Calculated properties

According to SCAN, chalcopyrite MgSiP2 (I-42d) (-1.6% [001] uniaxial strain) has a hole effective mass (harmonic mean over directions) of 0.365 m_0, an E(ε) − E(0) of 0.687 meV per atom and a uniaxial stress σ (positive in tension) of -0.640 GPa.
According to PBE+rVV10L, ordered W0.5Mo0.5SeTe (P-6m2) has a hole effective mass (harmonic mean over directions) of 0.636 m_0.
According to TASK, ordered Sn0.5Ge0.5C (Cm) (+0.5% isotropic strain within the (001) plane) has a hole effective mass (harmonic mean over directions) of 0.377 m_0.
According to GGA-PBEsol, β-Si3N4 (-0.5% [0001] uniaxial strain) has a hole effective mass (harmonic mean over directions) of 1.026 m_0, an E(ε) − E(0) of 0.490 meV per atom and a uniaxial stress σ (positive in tension) of -2.446 GPa.
According to LDA, Cd6S3Se2Te (Cm) (-1% [100] uniaxial strain) (remark: doubtful: the gap is so narrow that the bands may be inverted) has a hole effective mass (harmonic mean over directions) of 0.162 m_0.
According to vdW-DF, ordered CdS0.5Se0.5 (R3m) has a hole effective mass (harmonic mean over directions) of 0.248 m_0.
According to r²SCAN, ordered ZnS0.2Se0.6Te0.2 (Imm2) (remark: doubtful) has a hole effective mass (harmonic mean over directions) of 0.318 m_0.
At the GGA-PBEsol level, MgSiN2 (R3m) (lattice parameters set to MgGeN2 values) (remark: doubtful) shows a hole effective mass (harmonic mean over directions) of 0.755 m_0.
According to GGA-PBE, ordered Hf0.5Ti0.5O2 (P21/m) (lattice parameters set to HfZrO4 values) has a hole effective mass (harmonic mean over directions) of 1.491 m_0.
At the GGA-PBE level, SrZrO3 (P4mm) (remark: doubtful) shows a hole effective mass (harmonic mean over directions) of 1.421 m_0.
At the WC level, fluorite CdF2 (Fm-3m) shows a hole effective mass (harmonic mean over directions) of 2.778 m_0.
According to GGA-PBE, Cs3SbAsBr9 (P3m1) (lattice parameters set to Cs3SbAsI9 values) has a hole effective mass (harmonic mean over directions) of 2.926 m_0.
According to LDA, 1T-HfS2 (P-3m1) ([1-100], [0001] shear strain component = +2.25%) has a hole effective mass (harmonic mean over directions) of 0.625 m_0, an E(ε) − E(0) of 0.570 meV per atom and a shear component of the stress tensor of 0.359 GPa.
According to rSCAN, ordered Si0.5Ge0.5 (P3m1) has a hole effective mass (harmonic mean over directions) of 0.167 m_0.
At the PBE+D3(BJ) level, Sn2PtS5Se (P3m1) (+1% [0001] uniaxial strain) (remark: doubtful) shows a hole effective mass (harmonic mean over directions) of 1.195 m_0.
According to vdW-DF2, ZrSeS (P3m1) has a hole effective mass (harmonic mean over directions) of 0.358 m_0.
At the PBEsol+U level, BaPbTi2O6 (Amm2) (at a pressure of 6 GPa) (remark: doubtful) shows a hole effective mass (harmonic mean over directions) of 0.843 m_0.
At the rev-vdW-DF2 level, GeBi3SbS7 (P3m1) (-3% biaxial strain in the (0001) plane) shows a hole effective mass (harmonic mean over directions) of 0.440 m_0, an E(ε) − E(0) of 15.22 meV per atom and an average in-plane stress (σxx + σyy)/2 (tensile > 0) of -3.315 GPa.
At the vdW-DF-C09 level, MgCdZnO3 (P21) (-1.5% biaxial strain in the (001) plane) shows a hole effective mass (harmonic mean over directions) of 0.713 m_0.
According to r²SCAN, MgGa2PbO6 (R-3) (at 3 GPa) (remark: doubtful) has a hole effective mass (harmonic mean over directions) of 2.139 m_0.
According to RPBE, Rb2Se3 (Cmc21) has a hole effective mass (harmonic mean over directions) of 1.457 m_0.
According to GGA-PBEsol, Ba2ZrPbO6 (I4/m) (remark: doubtful) has a hole effective mass (harmonic mean over directions) of 2.686 m_0.
According to PW91, YF3 (Pm-3m) (remark: doubtful) has a hole effective mass (harmonic mean over directions) of 4.295 m_0.
According to GGA-PBEsol, BiSc2F9 (Cmmm) (remark: doubtful) has a hole effective mass (harmonic mean over directions) of 0.603 m_0.